DFT results

r²SCAN run on ScNi2CuBe2 [Cmmm] finished: ρ = 5.74 g/cm³, energy above the convex hull of competing phases = 35 meV atom⁻¹, cohesive energy Ec = 4.49 eV per atom, density of states at the Fermi energy = 0.46 per eV per atom
r²SCAN run on strontium orthosilicate [Pnma] finished: ρ = 3.96 g/cm³, energy above the convex hull of competing phases = 52 meV atom⁻¹, cohesive energy Ec = 6.03 eV per atom [experimental value: density 4.5 g/cm³ (orthorhombic, 298 K)]
r²SCAN run on MgZnB24C4 [Imm2] finished: ρ = 3.04 g/cm³, energy above the convex hull of competing phases = 36 meV atom⁻¹, cohesive energy Ec = 6.18 eV per atom
optB86b-vdW run on Rb5O [P-6] finished: ρ = 2.10 g/cm³, energy above the convex hull of competing phases = 3 meV atom⁻¹, density of states at the Fermi energy = 0.50 per eV per atom
r²SCAN run on TaFeB [P-62m] finished: ρ = 12.49 g/cm³, energy above the convex hull of competing phases = 32 meV atom⁻¹, cohesive energy Ec = 6.84 eV per atom, density of states at the Fermi energy = 0.39 per eV per atom
r²SCAN run on La3Th [Pm-3m] finished: ρ = 7.69 g/cm³, energy above the convex hull of competing phases = 60 meV atom⁻¹, cohesive energy Ec = 4.38 eV per atom, density of states at the Fermi energy = 1.89 per eV per atom
r²SCAN run on Be2TaN3 [Cc] finished: ρ = 6.91 g/cm³, energy above the convex hull of competing phases = 30 meV atom⁻¹, cohesive energy Ec = 6.18 eV per atom
r2SCAN+U run on Ni4MnO5 [R-3m] finished: ρ = 6.48 g/cm³, energy above the convex hull of competing phases = 9 meV atom⁻¹
r²SCAN run on Ba2YGaO5 [P21/c] finished: ρ = 5.73 g/cm³, energy above the convex hull of competing phases = -11 meV atom⁻¹, cohesive energy Ec = 5.83 eV per atom
r2SCAN+U run on CaVO2 [R-3m] finished: ρ = 4.40 g/cm³, energy above the convex hull of competing phases = 26 meV atom⁻¹
r²SCAN run on BaThFe6Ir2Sb24 [R-3] finished: ρ = 8.56 g/cm³, energy above the convex hull of competing phases = 48 meV atom⁻¹, cohesive energy Ec = 3.48 eV per atom
r2SCAN+rVV10 run on ZnSnP2 [Pmc21] finished: ρ = 4.57 g/cm³, energy above the convex hull of competing phases = 10 meV atom⁻¹, cohesive energy Ec = 3.32 eV per atom [experimental value: ZnSnP2 (chalcopyrite, I-42d): density 4.52 g/cm³ (298 K, X-ray)]
r²SCAN run on FeNi8 [I4/mmm] finished: ρ = 9.13 g/cm³, energy above the convex hull of competing phases = -3 meV atom⁻¹, cohesive energy Ec = 4.71 eV per atom, density of states at the Fermi energy = 0.64 per eV per atom
r2SCAN+U run on lithium metatitanate [Immm] finished: ρ = 3.54 g/cm³, energy above the convex hull of competing phases = 18 meV atom⁻¹ [experimental value: Li2TiO3 (C2/c): density 3.43 g/cm³]
r²SCAN run on SrGa2TiN4 [P3121] finished: ρ = 5.22 g/cm³, energy above the convex hull of competing phases = 151 meV atom⁻¹, cohesive energy Ec = 4.89 eV per atom
r²SCAN run on InTh4S3 [Pm-3m] finished: ρ = 9.09 g/cm³, energy above the convex hull of competing phases = 156 meV atom⁻¹, cohesive energy Ec = 5.86 eV per atom, density of states at the Fermi energy = 0.74 per eV per atom
r²SCAN run on W3C [R-3c] finished: ρ = 17.45 g/cm³, energy above the convex hull of competing phases = 164 meV atom⁻¹, cohesive energy Ec = 7.80 eV per atom, density of states at the Fermi energy = 0.58 per eV per atom
r2SCAN+rVV10 run on Rb2AgTaSe4 [Fddd] finished: ρ = 5.08 g/cm³, energy above the convex hull of competing phases = -12 meV atom⁻¹, cohesive energy Ec = 4.08 eV per atom
r2SCAN+rVV10 run on ternary skutterudite Ge3Ir2S3 [R-3] finished: ρ = 8.09 g/cm³, energy above the convex hull of competing phases = -100 meV atom⁻¹, cohesive energy Ec = 5.17 eV per atom [experimental value: IrGe1.5S1.5 (alloy, skutterudite-type, ordered anions, R-3): density 8.12 g/cm³ (298 K, X-ray density)]
r²SCAN run on Sc2TcAg [Fm-3m] finished: ρ = 6.83 g/cm³, energy above the convex hull of competing phases = 71 meV atom⁻¹, cohesive energy Ec = 4.53 eV per atom, density of states at the Fermi energy = 0.46 per eV per atom
PBEsol run on NaAuS [Ccc2] finished: ρ = 6.13 g/cm³, energy above the convex hull of competing phases = -6 meV atom⁻¹
r²SCAN run on ZrTaSiBO8 [I-4m2] finished: ρ = 6.15 g/cm³, energy above the convex hull of competing phases = 89 meV atom⁻¹, cohesive energy Ec = 7.02 eV per atom
r²SCAN run on V3BC2 [Cmcm] finished: ρ = 5.76 g/cm³, energy above the convex hull of competing phases = 46 meV atom⁻¹, cohesive energy Ec = 6.57 eV per atom, density of states at the Fermi energy = 0.46 per eV per atom
r²SCAN run on CoFe2TeSe2 [Pmmn] finished: ρ = 5.36 g/cm³, energy above the convex hull of competing phases = 50 meV atom⁻¹, cohesive energy Ec = 3.84 eV per atom
r²SCAN run on SrCoSi3 [I4mm] finished: ρ = 4.57 g/cm³, energy above the convex hull of competing phases = 109 meV atom⁻¹, cohesive energy Ec = 4.46 eV per atom, density of states at the Fermi energy = 0.39 per eV per atom
r2SCAN+rVV10 run on GaAlSe3 [R3m] finished: ρ = 4.85 g/cm³, energy above the convex hull of competing phases = 11 meV atom⁻¹, cohesive energy Ec = 3.81 eV per atom
r²SCAN run on Sc2CuN [P4/nmm] finished: ρ = 4.92 g/cm³, energy above the convex hull of competing phases = 37 meV atom⁻¹, cohesive energy Ec = 5.37 eV per atom, density of states at the Fermi energy = 0.30 per eV per atom
r²SCAN run on spinel CuCr2Te4 finished: ρ = 6.41 g/cm³, energy above the convex hull of competing phases = -31 meV atom⁻¹, cohesive energy Ec = 3.25 eV per atom, density of states at the Fermi energy = 0.34 per eV per atom [experimental value: density 6.67 g/cm³ (spinel)]
r²SCAN run on strontium peroxide [Immm] finished: ρ = 4.36 g/cm³, energy above the convex hull of competing phases = 23 meV atom⁻¹, cohesive energy Ec = 4.57 eV per atom [experimental value: SrO2 (tetragonal, I4/mmm): density 4.71 g/cm³ (X-ray density)]
r²SCAN run on Y8O7 [Fm-3m] finished: ρ = 6.08 g/cm³, energy above the convex hull of competing phases = 217 meV atom⁻¹, cohesive energy Ec = 6.32 eV per atom, density of states at the Fermi energy = 0.59 per eV per atom
r²SCAN run on PaNbO5 [Pbcm] finished: ρ = 6.66 g/cm³, energy above the convex hull of competing phases = -15 meV atom⁻¹, cohesive energy Ec = 7.24 eV per atom
r²SCAN run on Li2MgGa [F-43m] finished: ρ = 2.62 g/cm³, energy above the convex hull of competing phases = 8 meV atom⁻¹, cohesive energy Ec = 2.18 eV per atom, density of states at the Fermi energy = 0.28 per eV per atom